First-principles data

Formula & Symmetry & Functional & Result \\
\hline
MoCr$_2$Ga & P4$_2$/mmc, no. 131 & r2SCAN meta-GGA & states at the Fermi level per eV per atom of its element (Mo 4d) 0.63; states at the Fermi level per eV per atom of its element (Cr 3d) 0.55; states at the Fermi level per eV per atom of its element (Ga 4s) 0.019; states at the Fermi level per eV per atom of its element (Ga 4p) 0.16 \\
Ba$_8$PtAu$_2$ & C2/m, no. 12 & r2SCAN meta-GGA & states at the Fermi level per eV per atom of its element (Ba 5d) 1.06; states at the Fermi level per eV per atom of its element (Pt 5d) 0.059; states at the Fermi level per eV per atom of its element (Au 5d) 0.036 \\
ordered PtSn$_{0.5}$Si$_{0.5}$ & Pmmn, no. 59 & r2SCAN meta-GGA & states at the Fermi level per eV per atom of its element (Pt 5d) 0.20; states at the Fermi level per eV per atom of its element (Sn 5s) 0.077; states at the Fermi level per eV per atom of its element (Sn 5p) 0.33; states at the Fermi level per eV per atom of its element (Si 3p) 0.28 \\
MgCuSn & P6$_3$mc, no. 186 & r2SCAN meta-GGA & states at the Fermi level per eV per atom of its element (Cu 3d) 0.13; states at the Fermi level per eV per atom of its element (Sn 5s) 0.031; states at the Fermi level per eV per atom of its element (Sn 5p) 0.97 \\
FeNi$_2$Au & Pmmm, no. 47 & r2SCAN meta-GGA & states at the Fermi level per eV per atom of its element (Fe 3d) 0.42; states at the Fermi level per eV per atom of its element (Ni 3d) 0.47; states at the Fermi level per eV per atom of its element (Au 5d) 0.10 \\
YNi$_{12}$B$_6$ & Cmc2$_1$, no. 36 & r2SCAN meta-GGA & states at the Fermi level per eV per atom of its element (Y 4d) 0.46; states at the Fermi level per eV per atom of its element (Ni 3d) 0.48; states at the Fermi level per eV per atom of its element (B 2p) 0.24 \\
NiSbF & Pmn2$_1$, no. 31 & r2SCAN meta-GGA & states at the Fermi level per eV per atom of its element (Ni 3d) 0.31; states at the Fermi level per eV per atom of its element (Sb 5s) 0.031; states at the Fermi level per eV per atom of its element (Sb 5p) 0.25; states at the Fermi level per eV per atom of its element (F 2p) 0.021 \\
CaAgAu$_2$ & P4/mmm, no. 123 & r2SCAN meta-GGA & states at the Fermi level per eV per atom of its element (Ca 3d) 0.31; states at the Fermi level per eV per atom of its element (Ag 4d) 0.024; states at the Fermi level per eV per atom of its element (Au 5d) 0.044 \\
Pd$_3$Pt$_4$Au$_2$ & P3m1, no. 156 & r2SCAN meta-GGA & states at the Fermi level per eV per atom of its element (Pd 4d) 1.31; states at the Fermi level per eV per atom of its element (Pt 5d) 1.35; states at the Fermi level per eV per atom of its element (Au 5d) 0.17 \\
Y$_6$Al$_2$Bi & Immm, no. 71 & r2SCAN meta-GGA & states at the Fermi level per eV per atom of its element (Y 4d) 0.80; states at the Fermi level per eV per atom of its element (Al 3p) 0.27; states at the Fermi level per eV per atom of its element (Bi 6s) 0.011; states at the Fermi level per eV per atom of its element (Bi 6p) 0.13 \\
V$_4$Mo$_3$Cr & P4/mmm, no. 123 & r2SCAN meta-GGA & states at the Fermi level per eV per atom of its element (V 3d) 0.74; states at the Fermi level per eV per atom of its element (Mo 4d) 0.52; states at the Fermi level per eV per atom of its element (Cr 3d) 0.67 \\
Ca$_2$Pd$_5$Pt$_5$ & Pmmm, no. 47 & r2SCAN meta-GGA & states at the Fermi level per eV per atom of its element (Ca 3d) 0.090; states at the Fermi level per eV per atom of its element (Pd 4d) 0.61; states at the Fermi level per eV per atom of its element (Pt 5d) 0.72 \\
Nb$_5$WMo$_6$ & Immm, no. 71 & r2SCAN meta-GGA & states at the Fermi level per eV per atom of its element (Nb 4d) 0.34; states at the Fermi level per eV per atom of its element (W 5d) 0.30; states at the Fermi level per eV per atom of its element (Mo 4d) 0.51 \\
Sc$_6$ON$_2$ & C2/m, no. 12 & r2SCAN meta-GGA & states at the Fermi level per eV per atom of its element (Sc 3d) 0.77; states at the Fermi level per eV per atom of its element (O 2p) 0.021; states at the Fermi level per eV per atom of its element (N 2p) 0.029 \\
Ag5Zn5Ga2 & C2/m & r2SCAN meta-GGA & states at the Fermi level per eV per atom of its element (Ag 4d) 0.042; states at the Fermi level per eV per atom of its element (Zn 3d) 0.006; states at the Fermi level per eV per atom of its element (Ga 4s) 0.094; states at the Fermi level per eV per atom of its element (Ga 4p) 0.42 \\
CaMg4Ag5 & P4/mmm & r2SCAN meta-GGA & states at the Fermi level per eV per atom of its element (Ca 3d) 0.63; states at the Fermi level per eV per atom of its element (Ag 4d) 0.029 \\
Sc6RuIr5 & Cmmm & r2SCAN meta-GGA & states at the Fermi level per eV per atom of its element (Sc 3d) 0.14; states at the Fermi level per eV per atom of its element (Ru 4d) 0.17; states at the Fermi level per eV per atom of its element (Ir 5d) 0.13 \\
Rb$_3$Sn$_4$Br$_{12}$ & Im$\bar{3}$, no. 204 & r2SCAN+rVV10 & states at the Fermi level per eV per atom of its element (Sn 5s) 0.23; states at the Fermi level per eV per atom of its element (Sn 5p) 0.074; states at the Fermi level per eV per atom of its element (Br 4p) 0.11 \\
Cm$_3$P$_2$S & Immm, no. 71 & r2SCAN meta-GGA & states at the Fermi level per eV per atom of its element (Cm 6d) 0.36; states at the Fermi level per eV per atom of its element (Cm 5f) 0.093; states at the Fermi level per eV per atom of its element (P 3p) 0.065; states at the Fermi level per eV per atom of its element (S 3p) 0.039 \\
Ca$_2$IrGe$_2$ & P4/mbm, no. 127 & r2SCAN meta-GGA & states at the Fermi level per eV per atom of its element (Ca 3d) 0.22; states at the Fermi level per eV per atom of its element (Ir 5d) 0.48; states at the Fermi level per eV per atom of its element (Ge 4s) 0.002; states at the Fermi level per eV per atom of its element (Ge 4p) 0.26 \\
Ce$_2$Ni$_2$Sn & Immm, no. 71 & r2SCAN meta-GGA & states at the Fermi level per eV per atom of its element (Ce 5d) 0.54; states at the Fermi level per eV per atom of its element (Ce 4f) 1.83; states at the Fermi level per eV per atom of its element (Ni 3d) 0.36; states at the Fermi level per eV per atom of its element (Sn 5s) 0.029; states at the Fermi level per eV per atom of its element (Sn 5p) 0.25 \\
VCoNi2 & I-4m2 & r2SCAN meta-GGA & states at the Fermi level per eV per atom of its element (V 3d) 0.65; states at the Fermi level per eV per atom of its element (Co 3d) 0.57; states at the Fermi level per eV per atom of its element (Ni 3d) 0.62 \\
ordered Ba$_{0.5}$Ca$_{2.5}$Zn$_2$ & P4/mmm, no. 123 & r2SCAN meta-GGA & states at the Fermi level per eV per atom of its element (Ba 5d) 1.36; states at the Fermi level per eV per atom of its element (Ca 3d) 0.61; states at the Fermi level per eV per atom of its element (Zn 3d) 0.005 \\
V2RuGa & F-43m & r2SCAN meta-GGA & states at the Fermi level per eV per atom of its element (V 3d) 0.49; states at the Fermi level per eV per atom of its element (Ru 4d) 0.24; states at the Fermi level per eV per atom of its element (Ga 4s) 0.020; states at the Fermi level per eV per atom of its element (Ga 4p) 0.051 \\
Ba$_3$Ga$_2$Si$_4$ & C2/m, no. 12 & r2SCAN meta-GGA & states at the Fermi level per eV per atom of its element (Ba 5d) 0.58; states at the Fermi level per eV per atom of its element (Ga 4s) 0.022; states at the Fermi level per eV per atom of its element (Ga 4p) 0.27; states at the Fermi level per eV per atom of its element (Si 3p) 0.17 \\
MgNi$_6$Al$_8$ & R$\bar{3}$, no. 148 & r2SCAN meta-GGA & states at the Fermi level per eV per atom of its element (Ni 3d) 0.25; states at the Fermi level per eV per atom of its element (Al 3p) 0.22 \\
YIrBi & F-43m & r2SCAN+rVV10 & states at the Fermi level per eV per atom of its element (Y 4d) 0.84; states at the Fermi level per eV per atom of its element (Ir 5d) 0.81; states at the Fermi level per eV per atom of its element (Bi 6s) 0.021; states at the Fermi level per eV per atom of its element (Bi 6p) 0.68 \\
WB$_2$ & R$\bar{3}$m, no. 166 & r2SCAN meta-GGA & states at the Fermi level per eV per atom of its element (W 5d) 0.73; states at the Fermi level per eV per atom of its element (B 2p) 0.080 \\
SrBi$_5$ & Cmmm, no. 65 & r2SCAN+rVV10 & states at the Fermi level per eV per atom of its element (Sr 4d) 0.23; states at the Fermi level per eV per atom of its element (Bi 6s) 0.030; states at the Fermi level per eV per atom of its element (Bi 6p) 0.48 \\
Sr$_2$RuGa$_2$ & C2/m, no. 12 & r2SCAN meta-GGA & states at the Fermi level per eV per atom of its element (Sr 4d) 0.47; states at the Fermi level per eV per atom of its element (Ru 4d) 0.98; states at the Fermi level per eV per atom of its element (Ga 4s) 0.045; states at the Fermi level per eV per atom of its element (Ga 4p) 0.58 \\
Mg14GaSb & Amm2 & r2SCAN meta-GGA & states at the Fermi level per eV per atom of its element (Ga 4s) 0.057; states at the Fermi level per eV per atom of its element (Ga 4p) 0.42; states at the Fermi level per eV per atom of its element (Sb 5s) 0.050; states at the Fermi level per eV per atom of its element (Sb 5p) 0.21 \\
YPt2Ag & I4/mmm & r2SCAN meta-GGA & states at the Fermi level per eV per atom of its element (Y 4d) 0.37; states at the Fermi level per eV per atom of its element (Pt 5d) 0.16; states at the Fermi level per eV per atom of its element (Ag 4d) 0.024 \\